monoclinic hafnium dioxide [P2_1/c], substitutional La on the Hf site next to substitutional C on the O site (La_Hf–C_O), O site, CN = 3 (Hf), d_avg = 2.08 Å, M = 0 μB (q = +3), 1 μB (q = +2)
functional: HISS
remark: it has rearranged away from the named sites; from an extrapolated curve; such barriers missed their lab check, and real ones can be far lower
classical electron capture barrier at charge +3 from the configuration coordinate diagram: 0.75 eV

4H-silicon carbide, C vacancy next to substitutional Ge on the Si site (V_C–Ge_Si), on the hexagonal site of Si and the quasi-cubic site of C, magnetic moment 0 μB at charge 0 and 1 μB at charge -1, metastable configuration at charge -1
functional: r2SCAN meta-GGA
remark: such barriers missed their lab check, and real ones can be far lower
classical electron capture barrier at charge 0 from the configuration coordinate diagram: 0.00 eV
E_b (Marcus), electron capture, q = 0: 0.01 eV
hole capture barrier from Marcus theory (initial charge state -1): 1.40 eV

m-zirconium oxide, substitutional Ag on the Zr site (Ag_Zr), μ_tot(q = +1) = 0 μB, μ_tot(q = 0) = 1 μB
functional: HSE06 hybrid DFT
remark: the same atoms are lower as another defect; the spin is unsure; one charge is never the lowest (negative U); the carrier changes its orbital on the way; one vibration describes it poorly; the host also self-traps holes; from an extrapolated curve; such barriers missed their lab check, and real ones can be far lower
classical barrier to hole trapping by the defect in charge state 0, from configuration-coordinate curves: 0.33 eV

ordered Hf0.5Zr0.5O2 [Pc], N at an interstitial site (N_i), net magnetization 1 μB (q = +2), 0 μB (q = +1), metastable geometry for q = +1
functional: HSE06 hybrid DFT
remark: the host also self-traps holes; from an extrapolated curve; such barriers missed their lab check, and real ones can be far lower
classical barrier to hole trapping by the defect in charge state +1, from configuration-coordinate curves: 0.00 eV

diamond cubic silicon [Fd-3m], Ni at an interstitial site next to substitutional N (Ni_i–N_Si), μ_tot(q = 0) = 1 μB, μ_tot(q = -1) = 0 μB
functional: HISS
remark: such barriers missed their lab check, and real ones can be far lower
classical electron capture barrier at charge 0 from the configuration coordinate diagram: 0.74 eV
E_b (Marcus), electron capture, q = 0: 0.61 eV
hole capture barrier from Marcus theory (initial charge state -1): 0.43 eV

cubic yttrium(III) oxide, substitutional Co on the Y site (Co_Y), Y site, CN = 6 (O), d_avg = 2.28 Å, M = 4 μB (q = 0), 3 μB (q = -1)
functional: HISS
remark: the carrier changes its orbital on the way; a real capture probably passes through an excited state; the host also self-traps holes; from an extrapolated curve; such barriers missed their lab check, and real ones can be far lower
classical barrier to hole trapping by the defect in charge state -1, from configuration-coordinate curves: 0.21 eV

alpha-aluminium oxide [R-3c], substitutional W on the Al site (W_Al), μ_tot(q = +2) = 1 μB, μ_tot(q = +1) = 2 μB
functional: HISS
remark: the carrier changes its orbital on the way; a lower state was found; from an extrapolated curve; such barriers missed their lab check, and real ones can be far lower
classical barrier to hole trapping by the defect in charge state +1, from configuration-coordinate curves: 1.10 eV

sinoite (disilicon dinitride oxide), substitutional P on the Si site (P_Si), μ_tot(q = -1) = 0 μB, μ_tot(q = -2) = 1 μB
functional: HISS
remark: it has rearranged away from the named sites; one charge is never the lowest (negative U); one vibration describes it poorly; the carrier changes its orbital on the way; such barriers missed their lab check, and real ones can be far lower
classical electron capture barrier at charge -1 from the configuration coordinate diagram: 0.58 eV

tetragonal strontium titanium oxide, substitutional Cd on the Ti site (Cd_Ti), μ_tot(q = -1) = 1 μB, μ_tot(q = -2) = 0 μB
functional: HSE06 hybrid DFT
remark: one charge is never the lowest (negative U); depends on the cell's size; may include a distortion of the host itself; such barriers missed their lab check, and real ones can be far lower
classical electron capture barrier at charge -1 from the configuration coordinate diagram: 0.36 eV

zinc-blende ZnS [F-43m], Zn vacancy (V_Zn), μ_tot(q = -1) = 1 μB, μ_tot(q = -2) = 0 μB
functional: HISS
remark: one charge is never the lowest (negative U); such barriers missed their lab check, and real ones can be far lower
classical electron capture barrier at charge -1 from the configuration coordinate diagram: 2.29 eV
hole capture barrier from Marcus theory (initial charge state -2): 0.20 eV

wurtzite AlN [P63mc], B on Al's site next to a vacancy of N, net spin 1 μB at charge +2 and 0 μB at charge +1
functional: HSE06 hybrid DFT
remark: such barriers missed their lab check, and real ones can be far lower
classical electron capture barrier at charge +2 from the configuration coordinate diagram: 2.29 eV
E_b (Marcus), electron capture, q = +2: 1.95 eV
classical barrier to hole trapping by the defect in charge state +1, from configuration-coordinate curves: 0.03 eV
hole capture barrier from Marcus theory (initial charge state +1): 0.02 eV

α-gallium(III) nitride, N vacancy next to substitutional Mn on the Ga site (V_N–Mn_Ga), net magnetization 4 μB (q = +1), 5 μB (q = 0), metastable geometry for q = +1
functional: r2SCAN meta-GGA
remark: from an extrapolated curve; such barriers missed their lab check, and real ones can be far lower
classical barrier to hole trapping by the defect in charge state 0, from configuration-coordinate curves: 0.00 eV

anatase titania, substitutional N on the O site (N_O), net magnetization 1 μB (q = +2), 0 μB (q = +1), metastable geometry for q = +2
functional: DD-r2SCAN
remark: one charge is never the lowest (negative U); the host also self-traps holes; from an extrapolated curve; such barriers missed their lab check, and real ones can be far lower
classical barrier to hole trapping by the defect in charge state +1, from configuration-coordinate curves: 0.33 eV

bixbyite indium sesquioxide, In vacancy next to substitutional Ga on the In site (V_In–Ga_In), 6-fold O-coordinated In site (mean distance 2.18 Å) and 6-fold O-coordinated In site (mean distance 2.19 Å), total magnetic moment 1 μB for q = -2 and 0 μB for q = -3, metastable configuration for q = -2
functional: r2SCAN meta-GGA
remark: one charge is never the lowest (negative U); the carrier changes its orbital on the way; such barriers missed their lab check, and real ones can be far lower
classical electron capture barrier at charge -2 from the configuration coordinate diagram: 0.00 eV

MgO (magnesia) [Fm-3m], substitutional Hg on the Mg site (Hg_Mg), μ_tot(q = 0) = 0 μB, μ_tot(q = -1) = 1 μB
functional: HISS
remark: such barriers missed their lab check, and real ones can be far lower
classical electron capture barrier at charge 0 from the configuration coordinate diagram: 0.00 eV
E_b (Marcus), electron capture, q = 0: 0.00 eV

zinc-blende gallium(III) phosphide, H at an interstitial site (H_i), net magnetization 0 μB (q = +1), 1 μB (q = 0), metastable geometry for q = +1
functional: HISS
remark: one charge is never the lowest (negative U); from an extrapolated curve; such barriers missed their lab check, and real ones can be far lower
classical electron capture barrier at charge +1 from the configuration coordinate diagram: 0.32 eV